DFT results

Within DD-PBE0, F on O's site in amorphous InGaZnO4 (Fermi level at the conduction band minimum, against ½F2 and ½O2) (remark: a learned potential made the glass; not checked against measurements; some sites trap no further electrons; some of its traps are shallow in r2SCAN, and may ionise in a larger cell) is found to have a std. dev. of formation energy over sites, q = -1 of 0.73 eV.